First-principles data

DFT-LDA predicts that Ca4IrRh2PtSi4 (Pm) (remark: doubtful: it includes the strain energy of another functional's geometry) has a ΔE_mix vs. P21/m Ca2PtRhSi2 and P21/m Ca2IrRhSi2 of -0.605 meV atom⁻¹.